At the r2SCAN level, nickel substituting for copper in lithium copper indium sulfide (LiCuIn2S4) (I-4) (1 of 4 replaced) shows an a-axis length of 5.622 Å, a lattice constant c of 11.10 Å, an average nearest-neighbor distance at the 4-coordinate dopant site of 2.285 Å and a relative change in volume per atom of 0.033 %.
According to r2SCAN, In2GeO (Fdd2) has an a-axis length of 7.760 Å, a lattice parameter b of 7.764 Å, a lattice constant c of 11.57 Å, a calculated density of 6.068 g/cm^3, an average nearest-neighbor distance of 2.348 Å and a mean interatomic distance between germanium and its 4 nearest neighbouring atoms of 2.602 Å.